Computed values

Formula; Symmetry; Method; Heat of formation [eV/atom]
LaNaGeSe4; P21, no. 4; DFT (r2SCAN); -1.30
Zr4GeP3; Pm-3m; DFT (r2SCAN); -1.35
Tl4Ta2S11; P-1; r2SCAN+rVV10; -0.67
LaH3F6; Pm-3, no. 200; hybrid DFT (HSE06); -2.72
KNi2Sb2; I4/mmm; DFT (r2SCAN); -0.26
SrPF7; P21/c, no. 14; DFT (r2SCAN); -3.33
MnSrLi2F6; R3, no. 146; r2SCAN+U; -3.38
ZnSi5P4; I4/m; DFT (PBEsol); 0.02
TaTl2CsSe4; I-42m, no. 121; r2SCAN+rVV10; -0.91
CdZr3C; Pm-3m, no. 221; DFT (PBEsol); -0.50
PtLi5; P6/mmm, no. 191; DFT (r2SCAN); -0.29
Rh3NdB; Pm-3m, no. 221; DFT (r2SCAN); -0.75
ThBa2PoO6; R-3, no. 148; DFT (r2SCAN); -2.79
CrSc3C4; Immm, no. 71; DFT (PBEsol); -0.49
Zn2Ca2Br; P63/mmc, no. 194; r2SCAN+rVV10; -0.86
RuZr2N2; I4/mmm, no. 139; DFT (r2SCAN); -1.57